## barium difluoride (#225), C1 fluorite lattice, fully relaxed shear along [100] on the (001) plane
DFT-r2SCAN results
shear component of the Cauchy stress at an imposed shear strain of 21%: 5.39 GPa
shear component of the Cauchy stress at an imposed shear strain of 24.5%: 6.18 GPa
shear component of the Cauchy stress at an imposed shear strain of 28%: 6.86 GPa

## Y,W-codoped polar orthorhombic Hf$_{0.5}$Zr$_{0.5}$O$_2$ (Pca2₁) with 12.5% Y and 6.25% W on the cation sites, all stresses relaxed to zero, one SQS model Hf$_{13}$Zr$_{13}$Y$_4$W$_2$O$_{64}$, homogeneous (not domain-wall) switching with polar and spacer layers swapped
DFT-r2SCAN results
remark: the same calculation in r2SCAN+rVV10 missed its lab check; real films switch at far lower fields
intrinsic coercive field for forward switching, from the steepest slope of the energy path: 10.1 MV/cm
backward intrinsic coercive field (maximum-slope estimate from the switching path): 6.6 MV/cm

## single Al adatom on monolayer h-BN under 1.5% of biaxial tension
r2SCAN+rVV10 results
nearest-neighbour distance to N at the preferred adsorption site: 2.52 Å
height h at the preferred adsorption site, above the top atom of the clean surface: 2.58 Å
Bader charge in the most favourable adsorption site: 0.19 e
adatom local spin magnetic moment, magnitude, by Hirshfeld analysis at the energetically most favorable site: 0.66 μB

## amorphous oxide of Ga and Zn in the atomic ratio 2:1, Ga atom (with a share of the trapped electrons; neighbours O at 1.87, 1.91 and 2.01 Å; nearest metal Ga at 2.43 Å; 1.79 Å from the defect) at an O vacancy (charge 0; the missing O was bonded to 2 Ga and 2 Zn; nearest metals Ga at 1.6 Å, Ga at 1.8 Å, Zn at 2.5 Å, Zn at 2.6 Å and Zn at 2.8 Å)
LAK on r2SCAN geometries results
remark: such values missed their lab check; a learned potential made the glass
C_Q(⁷¹Ga): -29.9 MHz
asymmetry parameter η of the electric field gradient tensor: 0.60

## the aqueous cleavage of the Si-Si bond of SiH2(OH)-SiH3 (a cluster model of silicon) by water (helped by H3PO4), 3 further explicit waters, etchant at 1 mol/L, direct path with no adduct
ωB97M-V/SMD//B3LYP-D4 results
remark: this method missed its lab check
Gibbs energy of activation at 25 °C taken as the largest increase from the reactants or any preceding minimum: 114.4 kJ mol⁻¹
base-10 logarithm of the per-bond Eyring rate in s⁻¹ at 25 °C and an etchant concentration of 1 mol L⁻¹: -7.2
log_10 of the second-order transition-state theory rate constant per bond in M⁻¹ s⁻¹ (25 °C, dilute limit): -7.2

## gas-phase formation of In(CH$_3$)(OH)$_2$ and CH$_4$ from In(CH$_3$)$_2$(OH) and H$_2$O by protonolysis
transition-state theory with Eckart tunneling on ωB97M-V//ωB97X-D3(BJ) results
remark: this method missed its lab check on rates
base-10 logarithm of the limiting high-pressure rate constant k$_∞$ in cm³ molecule⁻¹ s⁻¹ at 100 °C: -21.7
base-10 logarithm of the limiting high-pressure rate constant k$_∞$ in cm³ molecule⁻¹ s⁻¹ at 200 °C: -20.1
base-10 logarithm of the limiting high-pressure rate constant k$_∞$ in cm³ molecule⁻¹ s⁻¹ at 300 °C: -18.9
base-10 logarithm of the limiting high-pressure rate constant k$_∞$ in cm³ molecule⁻¹ s⁻¹ at 400 °C: -18.1

## electron-impact appearance of TiCl$_3$(py)⁺ from gaseous TiCl$_4$(py), with neutral Cl and 2 e⁻ as co-products, py: pyridine
B2GP-PLYP-D3(BJ)//ωB97X-D3(BJ) results
remark: not checked against measurements
0 K thermochemical limit for the reaction: 9.90 eV

## F-43m AlP containing 7.6×10²⁰ cm⁻³ of Cd_Al defects (3.12% of Al sites), neutral dopants in a periodic supercell, undoped r2SCAN lattice parameters, without SOC
HSE06 on r2SCAN geometries results
remark: this method missed its lab check; the mass is rough, as the band is strongly mixed
m*$_h$,opt: 0.646 m0
bare plasma energy: 1.27 eV

## a shorted capacitor of wurtzite Al0.67Sc0.33N (0001) on Mo(110) and under Ru(0001), 8 cation planes thick, ordered alloy with zigzag chains of the rarer cation, bcc Mo and hcp Ru strained to fit the film, abrupt single-domain model, polarized away from the top interface, planes counted from the interface that the polarization points away from
r2SCAN+rVV10 results
remark: not checked against measurements
mean QTAIM charge of the cations in cation plane 1: 2.21 e
mean QTAIM charge of the cations in cation plane 2: 2.23 e
mean QTAIM charge of the cations in cation plane 3: 2.23 e
mean QTAIM charge of the cations in cation plane 4: 2.23 e
mean QTAIM charge of the cations in cation plane 5: 2.23 e
mean QTAIM charge of the cations in cation plane 6: 2.23 e

## amorphous oxide of In and Zn in the atomic ratio 5:1, In atom (bonded to 5 O; 3.97 Å from the defect) (the higher in coupling of 2 such) at an O vacancy holding one H (charge +1; as H on metal; the missing O was bonded to 3 In and 1 Zn; nearest metals In at 1.8 Å, In at 2.0 Å, Zn at 2.2 Å, In at 2.4 Å and In at 3.4 Å)
HSE06 on r2SCAN geometries results
remark: such values missed their lab check, which had only other elements; a learned potential made the glass; includes a lasting rearrangement of the glass
quadrupole coupling constant C_Q of ¹¹⁵In: 223 MHz

## amorphous carbon hydrogenated to 36 at.% H (model composition C$_{96}$H$_{54}$), reaction C=C + HBr → C(Br)-CH of one molecule with one C=C bond, at one 1.37 Å bond picked for a low product, with the attacked C bonded to 1 H and 2 C, and the double bond's other C to 3 C at angles of 108° and 127° to the bond
r2SCAN+rVV10 results
remark: this method missed its lab check on reaction energies; the glass is a bond-switching model
overall reaction energy from the free gas molecule and guest-free glass to the product (negative if downhill): -1.81 eV

## clean Ge(100)-p(2×2) with buckled dimers, surface Ge atom (bonded to 3 Ge, and to Ti of the adsorbate; 0.3 Å below the adsorbate-free surface's top heavy atom) beside intact adsorbed Ti(NMe2)4, adsorption density 0.78 nm⁻²
r2SCAN on r2SCAN+rVV10 geometries results
initial-state Bader charge of Ge (no core hole): -0.25 e
Bader atomic charge q(Ge) in the core-hole final state, hole charge counted: -0.51 e

## alpha-quartz silicon(IV) oxide, C-Li pair (C$_{O}$–Li$_{i}$), total magnetic moment 1 μB for q = +2 and 2 μB for q = +1, metastable configuration at q = +2
DFT-r2SCAN results
remark: one charge is never the lowest (negative U); it has rearranged away from the named sites; the pair isn't bound at some charges; from an extrapolated curve; such values missed their lab check
E(q = +2, R$_{eq}$ of q = +1) − E(q = +2, R$_{eq}$ of q = +2): 1.31 eV

## aqueous [Ta(C6H4O2)2(OH)2]⁻, distorted octahedral, singlet, ligand bound by 4 phenolic O; ligand, in any protonation state: catecholate
ωB97M-V/SMD//B3LYP-D4 with no outer waters results
Ta charge in Knizia's intrinsic atomic orbital scheme: 1.97 e
mean intrinsic atomic orbital charge per catecholate ligand: -1.08 e
average net charge per OH⁻ ligand from IAO population analysis: -0.40 e
max q$_{IAO}$(H): 0.414 e

## Al,P-codoped polar orthorhombic Hf$_{0.5}$Zr$_{0.5}$O$_2$ (Pca2₁) with 6.25% Al and 6.25% P on the cation sites, 0 GPa, Hf$_{14}$Zr$_{14}$Al$_2$P$_2$O$_{64}$ quasirandom supercell, single configuration, single domain, 1-axis on the long axis, 3-axis on the polarization vector as defined from cubic fluorite
DFT (LDA) results
remark: not checked against measurements
elastic stiffness C$_{11}$: 334 GPa
elastic stiffness C$_{22}$: 338 GPa
elastic stiffness C$_{33}$: 344 GPa
elastic stiffness C$_{23}$: 137 GPa
elastic stiffness C$_{13}$: 122 GPa
elastic stiffness C$_{12}$: 134 GPa

## the gas-phase dissociative ionization e⁻ + GeH(NMe2) → GeH + NMe2⁺ (rearranged) + 2 e⁻
r2SCAN-D4//ωB97X-D3(BJ) results
remark: not checked against measurements
0 K thermochemical limit for the reaction: 9.18 eV